Relaxed structures from a DFT study of interstitial Co at the 90° Shockley partial in Ge (Fd-3m)

They can include metastable forms and reference structures, such as a clean host or a free molecule. Learned potentials proposed many of the starting structures, and made any amorphous part.

The defect in the dipole's cell (CoGe576, net moment 1 μB), relaxed in r2SCAN:
577
Lattice="19.6782 -19.7375 0.0104 21.9969 19.7375 -0.0297 0 0 16.0607" pbc="T T T"
Ge 20.512 -16.857 0.02
Ge 22.791 -16.02 0.016
Ge 15.746 -13.57 0.013
Ge 22.699 -13.562 0.011
Ge 18.062 -12.738 0.016
Ge 24.976 -12.697 0.006
Ge 11.008 -10.299 0.021
Ge 18.025 -10.271 0.011
Ge 24.946 -10.256 0.002
Ge 20.347 -9.451 0.008
Ge 20.375 -6.988 0.007
Ge 15.732 -6.161 0.003
Ge 22.699 -6.164 0.001
Ge 29.562 -6.212 0.011
Ge 8.613 -6.145 0.011
Ge 29.578 -3.774 0.014
Ge 36.313 -3.77 -0.008
Ge 8.53 -3.669 0
Ge 15.834 -3.69 0.002
Ge 22.801 -3.703 0.001
Ge 3.832 -2.878 0.022
Ge 18.206 -2.879 0
Ge 18.521 -0.426 0.007
Ge 1.139 0.414 0.031
Ge 7.677 2.917 -0.004
Ge 21.148 2.871 -0.001
Ge 14.359 3.02 0.015
Ge 30.595 3.585 0.042
Ge 23.494 3.702 -0.002
Ge 37.869 3.701 -0.01
Ge 16.661 3.767 0.002
Ge 30.643 6.087 0.017
Ge 16.721 6.203 0.004
Ge 23.607 6.163 -0.002
Ge 32.995 6.931 -0.009
Ge 19.026 7.01 -0.003
Ge 25.949 6.974 0.001
Ge 25.981 9.443 -0.002
Ge 19.046 9.459 0
Ge 14.459 10.259 0.02
Ge 21.351 10.281 -0.008
Ge 28.315 10.259 0.011
Ge 21.317 12.737 -0.01
Ge 28.29 12.738 -0.003
Ge 16.714 13.526 -0.011
Ge 23.621 13.563 -0.01
Ge 23.526 16.023 -0.011
Ge 18.903 16.816 -0.011
Ge 31.876 -3.017 0.124
Ge 3.503 -0.414 0.083
Ge 7.955 0.449 0.072
Ge 14.432 12.692 0.051
Ge 13.926 0.642 0.274
Ge 32.39 -0.671 0.578
Ge 11.607 0.649 1.304
Ge 34.654 -0.638 1.609
Ge 11.045 3.002 1.841
Ge 12.199 -6.085 1.945
Ge 12.235 -3.579 1.875
Ge 24.336 0.405 1.933
Ge 8.72 7.067 1.936
Ge 17.052 -16.857 2.034
Ge 19.347 -16.017 2.031
Ge 19.242 -13.558 2.022
Ge 26.128 -13.527 1.999
Ge 14.524 -12.805 2.026
Ge 21.543 -12.732 2.016
Ge 14.503 -10.305 2.013
Ge 21.505 -10.275 2.012
Ge 28.379 -10.248 1.98
Ge 16.843 -9.466 2.021
Ge 30.692 -9.493 1.999
Ge 9.838 -9.439 2.029
Ge 23.808 -9.441 2.011
Ge 30.683 -7.075 2.004
Ge 16.875 -6.985 2.022
Ge 23.832 -6.989 2.009
Ge 9.845 -6.929 2.015
Ge 19.221 -6.171 2.017
Ge 26.141 -6.173 2
Ge 5.036 -3.689 2.036
Ge 19.326 -3.703 2.019
Ge 26.227 -3.72 2.001
Ge 35.203 -2.981 2.025
Ge 21.674 -2.875 2.006
Ge 28.538 -2.92 2.034
Ge 7.358 -2.827 2.045
Ge 14.679 -2.817 1.987
Ge 28.793 -0.458 1.951
Ge 21.964 -0.42 1.987
Ge 17.492 0.424 2.036
Ge 39.385 0.419 1.993
Co 35.205 1.561 1.972
Ge 4.271 2.886 2.017
Ge 17.718 2.882 2.013
Ge 24.649 2.858 1.993
Ge 27.041 3.643 1.99
Ge 20.038 3.707 2.009
Ge 6.514 3.768 1.981
Ge 13.274 3.899 1.996
Ge 27.123 6.125 1.997
Ge 34.172 6.053 1.994
Ge 20.144 6.165 2.005
Ge 13.3 6.304 2.008
Ge 29.485 6.921 2.04
Ge 15.609 7.037 2.012
Ge 22.464 6.995 2.004
Ge 29.506 9.426 2.017
Ge 15.611 9.465 2.022
Ge 22.499 9.456 2.004
Ge 17.902 10.287 2.006
Ge 24.821 10.28 2.003
Ge 17.864 12.732 2.004
Ge 24.796 12.746 2.002
Ge 20.157 13.549 2.002
Ge 27.117 13.58 2.004
Ge 20.061 15.996 1.996
Ge 22.336 16.846 1.994
Ge 22.03 19.31 2.001
Ge 32.97 -6.271 2.094
Ge 32.94 -3.845 2.144
Ge 15.178 -0.386 2.084
Ge 4.677 0.434 2.09
Ge 31.622 2.76 2.145
Ge 34.041 3.548 2.103
Ge 7.09 -0.356 2.197
Ge 31.089 0.337 2.385
Ge 11.743 -0.358 3.607
Ge 11.132 -2.766 3.91
Ge 27.654 0.375 3.933
Ge 35.896 0.395 3.883
Ge 9.891 3.854 3.861
Ge 9.876 6.278 3.92
Ge 20.522 -16.851 4.037
Ge 22.799 -16.01 4.035
Ge 15.754 -13.564 4.034
Ge 22.696 -13.559 4.025
Ge 18.068 -12.735 4.028
Ge 24.982 -12.728 4.017
Ge 11.006 -10.31 4.03
Ge 18.032 -10.273 4.024
Ge 24.941 -10.285 4.014
Ge 20.351 -9.454 4.02
Ge 27.233 -9.467 3.996
Ge 13.335 -9.434 4.012
Ge 20.379 -6.994 4.018
Ge 27.233 -7.04 4.006
Ge 13.352 -6.928 3.987
Ge 29.542 -6.309 4.008
Ge 22.698 -6.165 4.015
Ge 8.683 -6.057 4.033
Ge 15.714 -6.133 4.027
Ge 29.564 -3.904 4.019
Ge 36.336 -3.751 4.049
Ge 15.788 -3.65 4.034
Ge 22.798 -3.709 4.011
Ge 8.672 -3.535 4.025
Ge 3.803 -2.888 4.034
Ge 18.183 -2.864 4.028
Ge 25.118 -2.887 4.005
Ge 3.484 -0.423 4.039
Ge 25.342 -0.431 3.981
Ge 38.254 -0.445 3.969
Ge 1.159 0.424 4.015
Ge 20.871 0.416 4.03
Ge 14.295 2.908 3.98
Ge 21.161 2.872 4.013
Ge 7.626 3.016 4.015
Ge 16.606 3.713 4.016
Ge 23.508 3.699 4.002
Ge 37.848 3.716 4.011
Ge 16.699 6.167 4.017
Ge 23.619 6.166 4.006
Ge 32.996 6.914 4.017
Ge 19.007 6.987 4.01
Ge 25.964 6.98 4.002
Ge 12.163 7.074 4.012
Ge 19.036 9.439 4.009
Ge 12.155 9.493 4.018
Ge 26.001 9.46 4.005
Ge 14.467 10.252 4.036
Ge 21.341 10.268 4.013
Ge 28.34 10.295 4.015
Ge 21.309 12.724 4.011
Ge 28.338 12.791 4.007
Ge 16.718 13.538 4.019
Ge 23.61 13.553 4.007
Ge 23.507 16.01 4.003
Ge 18.917 16.839 4.005
Ge 18.499 -0.41 4.084
Ge 14.037 0.446 4.062
Ge 28.124 2.809 4.051
Ge 35.543 2.876 4.088
Ge 30.635 6.077 4.084
Ge 14.449 12.675 4.068
Ge 31.793 -3.007 4.172
Ge 30.549 3.575 4.175
Ge 8.055 0.627 4.301
Ge 31.236 -0.654 4.695
Ge 10.364 0.64 5.342
Ge 28.918 -0.645 5.739
Ge 34.898 -0.431 5.928
Ge 10.926 2.982 5.869
Ge 17.042 -16.857 6.048
Ge 19.34 -16.024 6.047
Ge 19.235 -13.564 6.04
Ge 26.127 -13.511 6.039
Ge 14.557 -12.74 6.035
Ge 21.537 -12.74 6.036
Ge 14.529 -10.262 6.019
Ge 21.497 -10.283 6.031
Ge 28.387 -10.258 5.998
Ge 23.8 -9.457 6.022
Ge 30.686 -9.46 6.034
Ge 9.837 -9.447 6.04
Ge 16.863 -9.446 6.029
Ge 16.891 -6.977 6.024
Ge 23.817 -7.009 6.023
Ge 30.68 -7.039 6.04
Ge 9.845 -6.94 6.035
Ge 19.233 -6.167 6.024
Ge 26.123 -6.205 6.014
Ge 12.193 -6.093 6.011
Ge 26.18 -3.768 6.016
Ge 5.018 -3.711 6.031
Ge 19.34 -3.706 6.023
Ge 12.222 -3.59 5.985
Ge 28.483 -3.023 6
Ge 21.686 -2.874 6.02
Ge 35.171 -2.904 6.03
Ge 7.32 -2.824 6.021
Ge 21.98 -0.422 6.031
Ge 24.312 0.421 6.01
Ge 39.396 0.418 5.97
Ge 4.276 2.899 6.032
Ge 17.704 2.874 6.026
Ge 24.617 2.875 6.027
Ge 13.235 3.744 5.996
Ge 20.034 3.7 6.018
Ge 26.983 3.687 6.033
Ge 6.526 3.792 6.044
Ge 34.229 6.15 6.027
Ge 13.269 6.189 6.004
Ge 20.141 6.162 6.018
Ge 27.105 6.156 6.023
Ge 8.735 7.047 5.955
Ge 15.575 6.993 6.025
Ge 22.466 6.983 6.015
Ge 15.594 9.434 6.04
Ge 22.499 9.445 6.017
Ge 29.496 9.452 6.032
Ge 17.895 10.254 6.017
Ge 24.821 10.265 6.015
Ge 17.868 12.698 6.012
Ge 24.79 12.732 6.012
Ge 20.152 13.553 6.016
Ge 27.109 13.561 6.013
Ge 20.066 16.008 6.017
Ge 22.346 16.851 6.014
Ge 22.07 19.32 5.999
Ge 32.979 -6.263 6.082
Ge 32.957 -3.841 6.13
Ge 14.633 -2.816 6.067
Ge 6.809 -0.385 6.13
Ge 4.506 0.431 6.071
Ge 17.32 0.429 6.094
Ge 31.969 2.802 6.137
Ge 34.292 3.677 6.071
Ge 29.46 6.964 6.057
Ge 14.894 -0.347 6.202
Ge 32.613 0.394 6.404
Ge 10.233 -0.391 7.62
Ge 27.939 0.343 7.839
Ge 10.854 -2.804 7.917
Ge 36.044 0.383 7.915
Ge 9.895 3.842 7.91
Ge 22.797 -16.016 8.05
Ge 15.739 -13.564 8.049
Ge 22.702 -13.558 8.043
Ge 18.058 -12.736 8.048
Ge 24.98 -12.692 8.038
Ge 18.024 -10.269 8.042
Ge 24.951 -10.25 8.033
Ge 13.346 -9.454 8.029
Ge 20.346 -9.45 8.038
Ge 27.252 -9.433 8.006
Ge 13.378 -6.966 8.003
Ge 20.375 -6.987 8.038
Ge 27.27 -6.993 8.021
Ge 15.733 -6.159 8.034
Ge 22.699 -6.163 8.032
Ge 29.577 -6.192 8.042
Ge 8.614 -6.146 8.041
Ge 36.324 -3.79 8.01
Ge 8.531 -3.669 8.03
Ge 15.834 -3.689 8.033
Ge 22.803 -3.702 8.032
Ge 29.61 -3.747 8.047
Ge 18.205 -2.879 8.031
Ge 25.134 -2.878 8.02
Ge 18.52 -0.426 8.038
Ge 25.515 -0.433 7.952
Ge 38.35 -0.433 7.99
Ge 20.853 0.419 8.018
Ge 28.201 2.811 7.987
Ge 7.679 2.917 8.025
Ge 21.144 2.872 8.033
Ge 14.359 3.02 8.045
Ge 23.488 3.703 8.034
Ge 37.832 3.707 8.034
Ge 16.66 3.767 8.031
Ge 30.648 6.09 8.047
Ge 16.721 6.203 8.033
Ge 23.606 6.163 8.029
Ge 9.868 6.263 7.964
Ge 32.996 6.942 8.029
Ge 12.166 7.037 8.006
Ge 19.025 7.01 8.027
Ge 25.948 6.975 8.033
Ge 25.981 9.444 8.03
Ge 12.161 9.458 8.013
Ge 19.046 9.458 8.029
Ge 14.459 10.257 8.049
Ge 21.351 10.281 8.024
Ge 28.315 10.26 8.042
Ge 21.317 12.738 8.024
Ge 28.291 12.738 8.028
Ge 16.72 13.512 8.012
Ge 23.621 13.563 8.022
Ge 23.527 16.023 8.022
Ge 18.898 16.836 8.017
Ge 20.518 -16.854 8.056
Ge 11.007 -10.292 8.053
Ge 3.833 -2.878 8.055
Ge 3.51 -0.414 8.121
Ge 1.15 0.417 8.076
Ge 7.956 0.448 8.103
Ge 35.527 2.818 8.058
Ge 30.614 3.587 8.075
Ge 14.434 12.689 8.08
Ge 31.921 -2.984 8.169
Ge 13.926 0.642 8.304
Ge 32.487 -0.641 8.684
Ge 11.607 0.648 9.334
Ge 34.795 -0.629 9.738
Ge 12.235 -3.578 9.906
Ge 11.046 3.001 9.871
Ge 26.13 -13.527 10.029
Ge 21.541 -12.732 10.047
Ge 14.504 -10.3 10.045
Ge 21.505 -10.275 10.042
Ge 28.379 -10.249 10.01
Ge 30.692 -9.495 10.028
Ge 23.808 -9.439 10.041
Ge 30.684 -7.077 10.033
Ge 23.834 -6.988 10.039
Ge 9.845 -6.926 10.046
Ge 19.22 -6.17 10.047
Ge 26.144 -6.17 10.029
Ge 12.199 -6.083 9.976
Ge 19.325 -3.703 10.049
Ge 26.234 -3.716 10.03
Ge 35.22 -3.017 10.038
Ge 21.673 -2.875 10.036
Ge 14.679 -2.816 10.018
Ge 21.964 -0.42 10.018
Ge 28.799 -0.449 9.975
Ge 24.337 0.406 9.963
Ge 39.37 0.417 10.026
Ge 4.278 2.886 10.047
Ge 17.715 2.883 10.045
Ge 24.653 2.859 10.024
Ge 27.047 3.645 10.021
Ge 20.035 3.709 10.041
Ge 6.519 3.769 10.011
Ge 13.274 3.898 10.026
Ge 27.126 6.127 10.028
Ge 34.16 6.053 10.029
Ge 20.143 6.166 10.036
Ge 13.3 6.303 10.038
Ge 15.61 7.036 10.041
Ge 22.464 6.995 10.035
Ge 8.72 7.067 9.966
Ge 29.507 9.427 10.047
Ge 22.499 9.456 10.035
Ge 17.903 10.284 10.037
Ge 24.82 10.28 10.034
Ge 17.864 12.727 10.035
Ge 24.796 12.746 10.033
Ge 20.152 13.556 10.031
Ge 27.117 13.579 10.036
Ge 20.051 16.007 10.025
Ge 22.331 16.846 10.026
Ge 22.021 19.309 10.036
Ge 17.049 -16.855 10.061
Ge 19.345 -16.016 10.06
Ge 19.239 -13.558 10.052
Ge 14.507 -12.797 10.055
Ge 16.842 -9.464 10.052
Ge 9.838 -9.435 10.061
Ge 16.876 -6.984 10.053
Ge 32.97 -6.281 10.125
Ge 5.038 -3.69 10.067
Ge 28.546 -2.913 10.063
Ge 7.36 -2.828 10.076
Ge 15.179 -0.385 10.114
Ge 4.684 0.434 10.124
Ge 17.491 0.425 10.067
Ge 31.709 2.764 10.147
Ge 34.174 3.531 10.051
Ge 29.488 6.922 10.07
Ge 15.612 9.462 10.051
Ge 32.955 -3.858 10.178
Ge 7.095 -0.356 10.23
Ge 31.094 0.353 10.412
Ge 11.743 -0.357 11.638
Ge 35.756 0.352 11.845
Ge 11.133 -2.766 11.941
Ge 9.892 3.853 11.892
Ge 24.982 -12.729 12.047
Ge 24.941 -10.285 12.044
Ge 20.345 -9.461 12.05
Ge 27.233 -9.468 12.025
Ge 13.336 -9.431 12.043
Ge 20.376 -6.999 12.048
Ge 27.232 -7.041 12.035
Ge 13.352 -6.925 12.018
Ge 29.542 -6.311 12.036
Ge 22.695 -6.168 12.044
Ge 29.566 -3.906 12.046
Ge 22.797 -3.71 12.039
Ge 25.118 -2.886 12.031
Ge 25.346 -0.429 12.01
Ge 38.174 -0.439 11.975
Ge 1.157 0.422 12.044
Ge 27.661 0.379 11.96
Ge 35.488 2.821 12.032
Ge 14.294 2.909 12.011
Ge 21.16 2.872 12.042
Ge 7.627 3.015 12.046
Ge 16.605 3.713 12.047
Ge 23.509 3.699 12.031
Ge 37.814 3.681 12.032
Ge 16.698 6.167 12.048
Ge 23.62 6.166 12.036
Ge 9.876 6.276 11.95
Ge 32.998 6.923 12.047
Ge 19.007 6.988 12.042
Ge 25.965 6.98 12.032
Ge 12.162 7.071 12.042
Ge 19.034 9.441 12.042
Ge 12.154 9.489 12.048
Ge 26.001 9.459 12.036
Ge 21.339 10.27 12.042
Ge 28.34 10.294 12.046
Ge 21.306 12.726 12.038
Ge 28.339 12.791 12.038
Ge 23.608 13.553 12.037
Ge 23.505 16.009 12.032
Ge 18.898 16.847 12.032
Ge 20.528 -16.853 12.061
Ge 22.803 -16.01 12.061
Ge 15.732 -13.587 12.057
Ge 22.696 -13.56 12.054
Ge 18.052 -12.752 12.057
Ge 11.007 -10.304 12.063
Ge 18.023 -10.285 12.054
Ge 8.683 -6.056 12.064
Ge 15.714 -6.132 12.058
Ge 36.329 -3.771 12.075
Ge 15.789 -3.649 12.065
Ge 8.673 -3.535 12.056
Ge 3.802 -2.889 12.063
Ge 18.183 -2.863 12.058
Ge 3.483 -0.425 12.068
Ge 18.499 -0.41 12.115
Ge 14.037 0.446 12.093
Ge 20.871 0.417 12.061
Ge 28.157 2.811 12.067
Ge 30.642 6.081 12.112
Ge 14.467 10.244 12.066
Ge 14.448 12.664 12.098
Ge 16.717 13.525 12.053
Ge 31.796 -3.012 12.196
Ge 30.601 3.577 12.18
Ge 8.057 0.627 12.332
Ge 31.229 -0.657 12.704
Ge 10.365 0.64 13.374
Ge 28.917 -0.65 13.766
Ge 10.926 2.982 13.901
Ge 14.529 -10.266 14.048
Ge 28.385 -10.262 14.028
Ge 26.119 -6.207 14.043
Ge 12.193 -6.093 14.042
Ge 26.174 -3.771 14.042
Ge 12.222 -3.589 14.016
Ge 28.476 -3.028 14.024
Ge 21.687 -2.875 14.049
Ge 34.87 -0.453 13.959
Ge 24.315 0.421 14.039
Ge 39.358 0.401 13.983
Ge 24.627 2.874 14.049
Ge 13.235 3.744 14.028
Ge 20.034 3.7 14.048
Ge 26.997 3.685 14.049
Ge 13.269 6.189 14.035
Ge 20.141 6.162 14.049
Ge 8.734 7.044 13.985
Ge 22.466 6.984 14.045
Ge 22.498 9.446 14.046
Ge 24.821 10.265 14.045
Ge 24.79 12.732 14.041
Ge 20.149 13.553 14.043
Ge 27.108 13.56 14.043
Ge 20.06 16.008 14.039
Ge 22.341 16.849 14.041
Ge 22.047 19.315 14.014
Ge 17.044 -16.871 14.061
Ge 19.341 -16.031 14.064
Ge 19.23 -13.571 14.066
Ge 26.126 -13.513 14.069
Ge 14.557 -12.745 14.064
Ge 21.533 -12.744 14.064
Ge 21.494 -10.287 14.061
Ge 23.797 -9.46 14.051
Ge 30.684 -9.466 14.063
Ge 9.837 -9.446 14.071
Ge 16.862 -9.449 14.058
Ge 16.891 -6.979 14.054
Ge 23.814 -7.012 14.052
Ge 30.675 -7.046 14.069
Ge 9.845 -6.939 14.067
Ge 32.975 -6.274 14.109
Ge 19.233 -6.168 14.054
Ge 5.018 -3.712 14.06
Ge 19.341 -3.707 14.052
Ge 35.158 -2.919 14.058
Ge 7.32 -2.824 14.052
Ge 14.634 -2.815 14.098
Ge 21.982 -0.422 14.061
Ge 4.507 0.431 14.099
Ge 17.32 0.43 14.124
Ge 4.275 2.898 14.061
Ge 17.704 2.875 14.057
Ge 34.3 3.665 14.076
Ge 6.525 3.791 14.074
Ge 34.232 6.141 14.051
Ge 27.107 6.155 14.052
Ge 15.575 6.992 14.057
Ge 29.462 6.963 14.084
Ge 15.594 9.433 14.073
Ge 29.497 9.451 14.062
Ge 17.893 10.256 14.051
Ge 17.865 12.7 14.05
Ge 32.944 -3.855 14.157
Ge 6.809 -0.386 14.159
Ge 14.895 -0.347 14.233
Ge 31.973 2.805 14.174
Ge 32.588 0.393 14.411
Ge 10.232 -0.391 15.651
Ge 10.853 -2.804 15.947
Ge 27.939 0.337 15.871
Ge 36.083 0.362 15.892
Ge 9.893 3.842 15.942
Ge 27.246 -9.442 16.036
Ge 13.378 -6.969 16.034
Ge 38.365 -0.463 16.029
Ge 25.514 -0.435 15.982
Ge 20.854 0.418 16.047
Ge 28.19 2.807 16.014
Ge 35.584 2.809 16.029
Ge 9.868 6.263 15.994
Ge 12.166 7.038 16.037
Ge 12.16 9.459 16.044
Ge 13.346 -9.458 16.058
Ge 27.258 -7.005 16.051
Ge 25.133 -2.88 16.05
